First-principles data

Formula	Case	Method	Centre-to-ligand Zr–C distance [Å]	Centre-to-ligand Zr–N distance [Å]	min ∠C-Zr-N [degrees]	Largest ∠C–Zr–N [degrees]	Smallest nitrogen–zirconium–nitrogen angle [degrees]	∠(N–Zr–N)_max [degrees]
gaseous Zr(vinyl)(NMe2)3	name: tris(dimethylamido)(vinyl)zirconium	ωB97X-D3(BJ)	2.261	2.028	107	108	111	112